Calculated properties

DFT (r2SCAN) predicts that orthorhombic In2Al3As4Sb (Imm2) has a Voigt–Reuss–Hill shear modulus of 35.04 GPa, a Young's modulus E in the Hill approximation of 88.96 GPa, a Poisson's ratio (Voigt–Reuss–Hill average) of 0.269, an empirically predicted hardness HV of 5.291 GPa and a longitudinal acoustic velocity (polycrystalline average) of 4.890 km/s. SevenNet-l3i5 (machine-learned potential) predicts that orthorhombic AsInO3 (Pnma) has a Voigt–Reuss–Hill shear modulus of 44.85 GPa, a Young's modulus E in the Hill approximation of 117.1 GPa, a Poisson's ratio (Voigt–Reuss–Hill average) of 0.305, a longitudinal acoustic velocity (polycrystalline average) of 5.116 km/s, an isotropic aggregate VS of 2.709 km/s and a θD from elastic constants of 384.2 K. DFT (r2SCAN) predicts that cubic ScCo2Sn (Pm-3m) (remark: doubtful) has a Voigt–Reuss–Hill shear modulus of 71.68 GPa, a Young's modulus E in the Hill approximation of 180.2 GPa, a max. Γ phonon freq. (computed cell) of 297.1 1/cm, an orbital part of the moment on the most strongly magnetic element of 0.040 μB, an energy difference ΔE with respect to the Fm-3m ordered configuration of 151.7 meV per atom and a Poisson's ratio (Voigt–Reuss–Hill average) of 0.257. PET-MAD-S 1.6 (machine-learned potential) gives tetragonal Cs2MgSnTe4 (I-42m) a Voigt–Reuss–Hill shear modulus of 9.81 GPa, a Young's modulus E in the Hill approximation of 24.72 GPa, a second-order elastic constant C11 of 28.88 GPa, a second-order elastic constant C12 of 10.45 GPa, a second-order elastic constant C13 of 7.66 GPa and a second-order elastic constant C33 of 47.69 GPa. SevenNet-0 (machine-learned potential) predicts that tetragonal MoIrCo6 (P4/mmm) has a Voigt–Reuss–Hill shear modulus of 74.24 GPa, a Young's modulus E in the Hill approximation of 204.8 GPa, a second-order elastic constant C11 of 334.2 GPa, a second-order elastic constant C12 of 243.3 GPa, a second-order elastic constant C13 of 260.7 GPa and a second-order elastic constant C33 of 349.7 GPa. rVV10 predicts that C12H18Cd2Cl4N6Se2 (P-1) has a Voigt–Reuss–Hill shear modulus of 4.97 GPa, a Young's modulus E in the Hill approximation of 13.46 GPa and a Poisson's ratio (Voigt–Reuss–Hill average) of 0.355. PET-MAD-S 1.6+D3(BJ) (machine-learned potential) gives CsNa2PSe4 (I-42m) a Voigt–Reuss–Hill shear modulus of 8.68 GPa, a Young's modulus E in the Hill approximation of 23.17 GPa, a second-order elastic constant C11 of 45.51 GPa, a second-order elastic constant C12 of 20.92 GPa, a second-order elastic constant C13 of 12.89 GPa and a second-order elastic constant C33 of 31.42 GPa. DFT (r2SCAN) predicts that orthorhombic MgCdHgS3 (C222_1) has a Voigt–Reuss–Hill shear modulus of 17.37 GPa, a Young's modulus E in the Hill approximation of 47.50 GPa, a Poisson's ratio (Voigt–Reuss–Hill average) of 0.367, a longitudinal acoustic velocity (polycrystalline average) of 4.121 km/s and an isotropic aggregate VS of 1.889 km/s. MACE-MPA-0 (machine-learned potential) gives monoclinic BaPbHgO2Cl2 (Cm) a Voigt–Reuss–Hill shear modulus of 11.90 GPa, a Young's modulus E in the Hill approximation of 31.46 GPa, a Poisson's ratio (Voigt–Reuss–Hill average) of 0.322, a longitudinal acoustic velocity (polycrystalline average) of 2.707 km/s, an isotropic aggregate VS of 1.388 km/s and a θD from elastic constants of 158.6 K. DFT (PBEsol) gives CuAu-type In0.5Ga0.5P a Voigt–Reuss–Hill shear modulus of 40.49 GPa, a Young's modulus E in the Hill approximation of 102.9 GPa, a second-order elastic constant C11 of 136.0 GPa, a second-order elastic constant C12 of 30.11 GPa and a second-order elastic constant C13 of 56.58 GPa. PET-OMAD-S (machine-learned potential) gives monoclinic Ag5Mg3 (C2/m) a Voigt–Reuss–Hill shear modulus of 28.64 GPa, a Young's modulus E in the Hill approximation of 76.50 GPa, a Poisson's ratio (Voigt–Reuss–Hill average) of 0.336, a longitudinal acoustic velocity (polycrystalline average) of 3.969 km/s, an isotropic aggregate VS of 1.975 km/s and a θD from elastic constants of 255.1 K. DFT (PBEsol) predicts that AuCd2InS4 (I-42m) has a Voigt–Reuss–Hill shear modulus of 8.90 GPa, a Young's modulus E in the Hill approximation of 25.55 GPa, a second-order elastic constant C11 of 78.75 GPa, a second-order elastic constant C12 of 60.70 GPa, a second-order elastic constant C13 of 59.70 GPa and a second-order elastic constant C33 of 79.07 GPa. BEEF-vdW predicts that cubic Ca2AlNbO6 (Fm-3m) (keeping the Sr2AlNbO6 lattice) has a Voigt–Reuss–Hill shear modulus of 88.76 GPa, a Young's modulus E in the Hill approximation of 219.8 GPa, a second-order elastic constant C11 of 241.6 GPa, a second-order elastic constant C12 of 89.27 GPa and a second-order elastic constant C44 of 98.31 GPa. SevenNet-0 (machine-learned potential) predicts that orthorhombic YFeC2 (Amm2) has a Voigt–Reuss–Hill shear modulus of 63.40 GPa, a Young's modulus E in the Hill approximation of 167.6 GPa, a Poisson's ratio (Voigt–Reuss–Hill average) of 0.322, a longitudinal acoustic velocity (polycrystalline average) of 6.520 km/s, an isotropic aggregate VS of 3.341 km/s and a θD from elastic constants of 482.2 K. MACE-MPA-0 (machine-learned potential) predicts that tetragonal RbCuFeTe2 (I-4m2) (remark: not the ground state) has a Voigt–Reuss–Hill shear modulus of 14.18 GPa, a Young's modulus E in the Hill approximation of 35.60 GPa, a second-order elastic constant C11 of 57.57 GPa, a second-order elastic constant C12 of 5.28 GPa, a second-order elastic constant C13 of 14.00 GPa and a second-order elastic constant C33 of 38.05 GPa. PET-MAD-S 1.6 (machine-learned potential) gives LaRuPb (P4/nmm) a Voigt–Reuss–Hill shear modulus of 24.24 GPa, a Young's modulus E in the Hill approximation of 64.41 GPa, a second-order elastic constant C11 of 98.77 GPa, a second-order elastic constant C12 of 76.21 GPa, a second-order elastic constant C13 of 30.88 GPa and a second-order elastic constant C33 of 98.52 GPa. MACE-MPA-0 (machine-learned potential) gives AlRuNi2C (P4/mmm) a Voigt–Reuss–Hill shear modulus of 73.05 GPa, a Young's modulus E in the Hill approximation of 194.0 GPa, a second-order elastic constant C11 of 299.1 GPa, a second-order elastic constant C12 of 108.1 GPa, a second-order elastic constant C13 of 123.5 GPa and a second-order elastic constant C33 of 397.1 GPa. SOGGA11 gives cubic Y4P3Bi (Pm-3m) a Voigt–Reuss–Hill shear modulus of 48.14 GPa, a Young's modulus E in the Hill approximation of 118.0 GPa, a second-order elastic constant C11 of 168.0 GPa, a second-order elastic constant C12 of 23.50 GPa, a second-order elastic constant C44 of 36.48 GPa and a Poisson's ratio (Voigt–Reuss–Hill average) of 0.226. Stillinger-Weber (force field) predicts that rhombohedral ordered ZnSe0.8Te0.2 (R3m) has a Voigt–Reuss–Hill shear modulus of 31.43 GPa, a Young's modulus E in the Hill approximation of 82.66 GPa, a second-order elastic constant C11 of 137.8 GPa, a second-order elastic constant C12 of 61.79 GPa, a second-order elastic constant C13 of 44.95 GPa and a second-order elastic constant C33 of 102.8 GPa. PET-OMAD-S+D3(BJ) (machine-learned potential) predicts that Bi2Sb2S3 (R-3m) has a Voigt–Reuss–Hill shear modulus of 21.73 GPa, a Young's modulus E in the Hill approximation of 56.99 GPa, a second-order elastic constant C11 of 85.80 GPa, a second-order elastic constant C12 of 34.65 GPa, a second-order elastic constant C13 of 41.18 GPa and a second-order elastic constant C33 of 55.86 GPa. PET-OMAD-S (machine-learned potential) predicts that monoclinic SrMoWS6 (C2/c) has a Voigt–Reuss–Hill shear modulus of 17.29 GPa, a Young's modulus E in the Hill approximation of 46.75 GPa, a max. Γ phonon freq. (computed cell) of 433.0 1/cm, an energy difference ΔE with respect to the C2 ordered configuration of 0.124 meV per atom, a Poisson's ratio (Voigt–Reuss–Hill average) of 0.352 and a longitudinal acoustic velocity (polycrystalline average) of 4.100 km/s. PET-OMat-S (machine-learned potential) gives orthorhombic Zr2Ru3IrSi2Ge (Amm2) a Voigt–Reuss–Hill shear modulus of 79.37 GPa, a Young's modulus E in the Hill approximation of 210.7 GPa, a Poisson's ratio (Voigt–Reuss–Hill average) of 0.327, a longitudinal acoustic velocity (polycrystalline average) of 5.668 km/s, an isotropic aggregate VS of 2.872 km/s and a θD from elastic constants of 384.7 K. vdW-DF2 gives tetragonal barium tungsten oxide (I4_1/amd) a Voigt–Reuss–Hill shear modulus of 13.44 GPa, a Young's modulus E in the Hill approximation of 37.23 GPa, a second-order elastic constant C11 of 101.2 GPa, a second-order elastic constant C12 of 17.92 GPa and a second-order elastic constant C13 of 33.03 GPa. MACE-MPA-0 (machine-learned potential) predicts that Hf2ZrCo3 (P4/mmm) has a Voigt–Reuss–Hill shear modulus of 42.10 GPa, a Young's modulus E in the Hill approximation of 114.5 GPa, a second-order elastic constant C11 of 200.8 GPa, a second-order elastic constant C12 of 106.5 GPa, a second-order elastic constant C13 of 106.7 GPa and a second-order elastic constant C33 of 185.3 GPa. MACE-MPA-0 (machine-learned potential) predicts that SrY2S3 (P-3m1) (P3m1 order with 33% unlike pairs) has a Voigt–Reuss–Hill shear modulus of 43.64 GPa, a Young's modulus E in the Hill approximation of 109.3 GPa, a second-order elastic constant C11 of 129.7 GPa, a second-order elastic constant C12 of 38.54 GPa, a second-order elastic constant C13 of 53.65 GPa and a second-order elastic constant C33 of 109.0 GPa. DFT (PBEsol) gives monoclinic Ba2CoHgO4 (P2/m) a Voigt–Reuss–Hill shear modulus of 14.63 GPa, a Young's modulus E in the Hill approximation of 40.11 GPa, a maximum atom-resolved spin moment of 2.347 μB, a Poisson's ratio (Voigt–Reuss–Hill average) of 0.371, a longitudinal acoustic velocity (polycrystalline average) of 3.587 km/s and an isotropic aggregate VS of 1.623 km/s. EAM (force field) gives Ti2Mo5 (R-3m) a Voigt–Reuss–Hill shear modulus of 95.47 GPa, a Young's modulus E in the Hill approximation of 246.6 GPa, a second-order elastic constant C11 of 331.7 GPa, a second-order elastic constant C12 of 134.4 GPa, a second-order elastic constant C13 of 126.6 GPa and a second-order elastic constant C33 of 333.8 GPa. PET-OMat-S (machine-learned potential) gives tetragonal ScPd5Al4 (P4/mmm) a Voigt–Reuss–Hill shear modulus of 45.90 GPa, a Young's modulus E in the Hill approximation of 123.8 GPa, a second-order elastic constant C11 of 164.3 GPa, a second-order elastic constant C12 of 120.6 GPa, a second-order elastic constant C13 of 119.7 GPa and a second-order elastic constant C33 of 183.9 GPa. PET-OMAD-S (machine-learned potential) gives cubic SrPt4Sn (F-43m) a Voigt–Reuss–Hill shear modulus of 11.10 GPa, a Young's modulus E in the Hill approximation of 32.48 GPa, a second-order elastic constant C11 of 200.3 GPa, a second-order elastic constant C12 of 117.1 GPa, a second-order elastic constant C44 of 2.53 GPa and a Poisson's ratio (Voigt–Reuss–Hill average) of 0.463. SevenNet-0 (machine-learned potential) gives monoclinic ZrW2HfC4 (C2/m) a Voigt–Reuss–Hill shear modulus of 86.58 GPa, a Young's modulus E in the Hill approximation of 237.7 GPa, a Poisson's ratio (Voigt–Reuss–Hill average) of 0.372, a longitudinal acoustic velocity (polycrystalline average) of 5.873 km/s, an isotropic aggregate VS of 2.647 km/s and a θD from elastic constants of 393.6 K. MACE-MPA-0+D3(BJ) (machine-learned potential) gives rhombohedral Sr3Bi2Se6 (R-3m) a Voigt–Reuss–Hill shear modulus of 23.69 GPa, a Young's modulus E in the Hill approximation of 60.09 GPa, a second-order elastic constant C11 of 79.65 GPa, a second-order elastic constant C12 of 24.51 GPa, a second-order elastic constant C13 of 30.08 GPa and a second-order elastic constant C33 of 61.79 GPa. SevenNet-l3i5 (machine-learned potential) predicts that tetragonal HfNi6Sb (P4/mmm) has a Voigt–Reuss–Hill shear modulus of 61.31 GPa, a Young's modulus E in the Hill approximation of 166.0 GPa, a second-order elastic constant C11 of 254.6 GPa, a second-order elastic constant C12 of 149.3 GPa, a second-order elastic constant C13 of 162.3 GPa and a second-order elastic constant C33 of 246.4 GPa.